[r2SCAN] V2AlC (vanadium aluminium carbide) (space group P6_3/mmc, #194), nitrogen trapped by the vanadium vacancy (remark: not checked against measurements): log10 of the vacancies per host atom needed to trap half of the N (100 °C) = -3.0, log10 of the vacancies per host atom needed to trap half of the N (400 °C) = -2.3, log10 of the vacancies per host atom needed to trap half of the N (800 °C) = -2.0